DFT results

Rh6Pt (C2/m) by PBEsol → compression modulus 296 GPa
Pd5AuSn4 (Immm) by MACE-MPA-0 (machine-learned potential) → compression modulus 98 GPa
CrNbSi3C5 (P3m1, no. 156) by SevenNet-l3i5 (machine-learned potential) → compression modulus 178 GPa
Cd4SnTe5 (I4/mmm) by MACE-MPA-0 (machine-learned potential) → compression modulus 42 GPa
NiCo2Cu (I-4m2, no. 119) by LDA → compression modulus 242 GPa
YTlSe2 (R-3m) by PBEsol → compression modulus 45 GPa
Ga2As2Se3Te3 (P2/m, no. 10) by r2SCAN+D3(BJ) → compression modulus 36 GPa
AlNi6Se2 (I4mm, no. 107) by PET-OMat-S (machine-learned potential) → compression modulus 129 GPa
WNiP2 (P63/mmc, no. 194) by PBEsol → compression modulus 217 GPa
Pt2Y2O5 (P42/m, no. 84) by r²SCAN → compression modulus 162 GPa
Cr2InAlO8 (P-3m1, no. 164), on the lattice of ScInCr2O8 by PBEsol → compression modulus 28 GPa
VCu7 (Fm-3m) by MACE-MPA-0 (machine-learned potential) → compression modulus 131 GPa
Rh2TaMg (Fm-3m, no. 225) by MACE-MPA-0 (machine-learned potential) → compression modulus 171 GPa
LiNbIrIn (F-43m) by PBEsol → compression modulus 170 GPa
NbHf4N4 (I4/m, no. 87) by HSE06 → compression modulus 259 GPa
HfSc2MgO6 (R-3, no. 148) by PBEsol → compression modulus 125 GPa
VTiTa2O8 (Cmmm, no. 65) by PET-OMat-S (machine-learned potential) → compression modulus 207 GPa
VMoAlGe3 (Cm) by MACE-MPA-0 (machine-learned potential) → compression modulus 144 GPa
NbTa3C2 (C2/m) by PET-MAD-S 1.6 (machine-learned potential) → compression modulus 241 GPa
BaLi2GeO4 (I-42m, no. 121) by MACE-MPA-0 (machine-learned potential) → compression modulus 78 GPa
TeAsI (P3m1, no. 156) by rev-vdW-DF2 → compression modulus 26 GPa
ZnHgMgTe3 (Imm2, no. 44) by SevenNet-l3i5+D3(BJ) (machine-learned potential) → compression modulus 42 GPa
NpLi3S4 (Fmmm, no. 69) by SevenNet-l3i5 (machine-learned potential) → compression modulus 44 GPa
Pb2SnRh6Ti3 (Immm, no. 71) by MACE-MPA-0 (machine-learned potential) → compression modulus 174 GPa